DFT results

Ti3ZnAl [I4mm] by r2SCAN meta-GGA => calculated density 4.84 g cm⁻³, E_compound − E_competing phases 23 meV atom⁻¹, cohesive energy 4.11 eV atom⁻¹, D(E_F) 0.44 per eV per atom
Li2WO3(TeO3) [R3] by r2SCAN meta-GGA => calculated density 5.75 g cm⁻³, E_compound − E_competing phases 46 meV atom⁻¹, cohesive energy 5.01 eV atom⁻¹; vs observed: Li2WO3(TeO3) (P21/c): density 5.729 g/cm³ (calculated from unit cell)
Rb4Hg3Sn3F18 [P-3] by r2SCAN+rVV10 => calculated density 5.58 g cm⁻³, cohesive energy 3.75 eV atom⁻¹
SrCu2O3 [Cmmm] by vdW-DF-cx => calculated density 5.56 g cm⁻³, E_compound − E_competing phases 26 meV atom⁻¹
KAsF6 [P312] by r2SCAN+rVV10 => calculated density 2.88 g cm⁻³, E_compound − E_competing phases 42 meV atom⁻¹, cohesive energy 3.81 eV atom⁻¹
TaO2I [Cmcm] by optB86b-vdW => calculated density 7.35 g cm⁻³
Li2MgIn4 [P4/mmm] by r2SCAN meta-GGA => calculated density 5.38 g cm⁻³, cohesive energy 2.27 eV atom⁻¹, D(E_F) 0.321 per eV per atom
Cs3SbO4 [Pnma] by r2SCAN+rVV10 => calculated density 4.89 g cm⁻³, E_compound − E_competing phases -164 meV atom⁻¹, cohesive energy 3.83 eV atom⁻¹
NaPF6 [Fm-3m] by r2SCAN+rVV10 => calculated density 2.44 g cm⁻³, E_compound − E_competing phases 20 meV atom⁻¹, cohesive energy 4.22 eV atom⁻¹; vs observed: density 2.505 g/cm³ (cubic)
LuAlF6 [Fm-3m] by r2SCAN meta-GGA => calculated density 4.32 g cm⁻³, cohesive energy 5.75 eV atom⁻¹
Sr3Lu(PO4)3 [R3c] by r2SCAN meta-GGA => calculated density 4.44 g cm⁻³, E_compound − E_competing phases 50 meV atom⁻¹, cohesive energy 5.98 eV atom⁻¹
delafossite CuInO2 [R-3m] by r2SCAN meta-GGA => calculated density 6.39 g cm⁻³, E_compound − E_competing phases 18 meV atom⁻¹, cohesive energy 4.32 eV atom⁻¹
Ca2RhH7 [Fm-3m] by r2SCAN meta-GGA => calculated density 3.32 g cm⁻³, E_compound − E_competing phases 116 meV atom⁻¹, cohesive energy 3.08 eV atom⁻¹
Mg4Rh7As6 [Im-3m] by r2SCAN meta-GGA => calculated density 7.96 g cm⁻³, E_compound − E_competing phases -72 meV atom⁻¹, cohesive energy 4.36 eV atom⁻¹, D(E_F) 0.33 per eV per atom
AgWO3(OH)·H2O [P21] by r2SCAN meta-GGA => calculated density 5.91 g cm⁻³, E_compound − E_competing phases 26 meV atom⁻¹, cohesive energy 4.61 eV atom⁻¹
LiCuH2 [R-3m] by r2SCAN meta-GGA => calculated density 3.39 g cm⁻³